{"compound": "ordered Zr0.5Ti0.5N", "space_group": "P4/mmm", "system": "(110) surface, film 8.8 angstroms in thickness", "method": "DFT (PBEsol)", "workfunction [eV]": 2.42}
{"compound": "FeNbO4 (iron orthoniobate)", "space_group": "Cmmm", "system": "(100) surface, film 13.0 angstroms in thickness", "method": "revPBE", "remark": "not the ground state", "workfunction [eV]": 5.64}
{"compound": "TiVO4", "space_group": "P-421m", "system": "(100) surface, film 6.8 angstroms in thickness", "method": "PW91", "workfunction [eV]": 5.27}
{"compound": "SrVN2", "space_group": "P21/c", "system": "(010) surface, film 7.3 angstroms in thickness", "method": "DFT (PBE)", "workfunction [eV]": 2.77}
{"compound": "C14 Laves phase HfCr2", "system": "(10-10) surface, film 13.0 angstroms in thickness", "method": "r2SCAN+rVV10", "workfunction [eV]": 3.80}
{"compound": "AlB2 (aluminum diboride)", "system": "(11-20)-oriented film, ca. 8 Å thick, outermost aluminum exchanged for tungsten", "method": "SCAN", "workfunction [eV]": 5.24}
{"compound": "PdNiGeSi", "space_group": "P21/m", "system": "(001) surface, 6.0 Å film", "method": "DFT (PBE)", "workfunction [eV]": 4.49}
{"compound": "TiNiSi-type MnCoSi", "system": "(100) surface, film 8.6 angstroms in thickness", "method": "DFT-LDA", "workfunction [eV]": 3.96}